Q: What does r2SCAN give for F impurity in the Σ17 (410)/[001] symmetrical tilt grain boundary of fcc Cu (solute on the Cu site 0.8 Å away from the interface plane, boundary area of 0.79 nm² per solute atom) (remark: this method missed its lab check)?
A: The impurity segregation energy with respect to the substitutional position in bulk Cu (negative = attractive) is -1.17 eV.